First-principles data

[HSE06 + SOC] BaMgPF (P4/nmm), free holes: Seebeck coefficient at 300 K (doping 1e+18 per cm³) = 632 μV/K, Seebeck coefficient at 300 K (doping 1e+19 per cm³) = 435 μV/K, Seebeck coefficient at 300 K (doping 1e+20 per cm³) = 246 μV/K, Seebeck coefficient at 300 K (doping 1e+21 per cm³) = 78 μV/K